Simulation summary

single adatom of W on the Mo(110) substrate capped with one pseudomorphic Pd layer; RPBE (remark: not checked against measurements; the adatom is metastable, as it's lower once it enters or rearranges the surface; the added element's arrangement is assumed); adatom migration barrier for hopping in the most favourable direction: 0.856 eV; activation energy for adatom exchange with a surface atom: 0.357 eV